First-principles data

1. MgFeIr intermetallic (Imma, orthorhombic), spins up-down-up-down: r²SCAN (remark: doubtful) ΔE vs. the FM-start solution -50.21 meV per Fe atom
2. CaFeTeO6 (P312, trigonal), spins 120° spiral: PBEsol (remark: doubtful) ΔE vs. the FM-start solution 5.520 meV per Fe atom
3. FeIr2 intermetallic (C2/m, monoclinic), spins up-up-down: r²SCAN (remark: doubtful) ΔE vs. the FM-start solution -19.02 meV per Fe atom
4. Ru2FeAl intermetallic (Fm-3m, cubic), spins up-up-down-down: HSE06 (remark: doubtful) ΔE vs. the FM-start solution 73.44 meV per Fe atom
5. FeIr6Al (P4/mmm), spins 120° spiral: vdW-DF-cx (remark: doubtful) ΔE vs. the FM-start solution -16.69 meV per Fe atom
6. D019 Fe3Ga, spins 120° order: HSE06 (remark: doubtful) ΔE vs. the FM-start solution 425.3 meV per Fe atom
7. TiFe4Ir intermetallic (F-43m, cubic), spins up-up-down-down: HSE06 (remark: doubtful) ΔE vs. the FM-start solution 521.3 meV per Fe atom
8. TiFe2In intermetallic (P4/mmm, tetragonal), spins up-up-down-down: TM (remark: doubtful: it includes the strain energy of another functional's geometry) ΔE vs. the FM-start solution 1.183 meV per Fe atom
9. CuFeCoSnGe (Pmma, orthorhombic), spins up-up-down-down: LDA (remark: doubtful) ΔE vs. the FM-start solution 4.872 meV per Fe atom
10. Sr2FeO4 (I4/mmm), spins up-down-up-down: PBEsol (remark: doubtful) ΔE vs. the FM-start solution 244.2 meV per Fe atom
11. platinum iron nickel silicide (Pt2FeNi2Si2) (C2/m, monoclinic), spins up-up-down: LDA (VWN) (remark: doubtful) ΔE vs. the FM-start solution 19.40 meV per Fe atom
12. sodium iron bromide (Na2FeBr4) (Cmmm, orthorhombic), spins 120° spiral: BLYP (remark: doubtful) ΔE vs. the FM-start solution 28.64 meV per Fe atom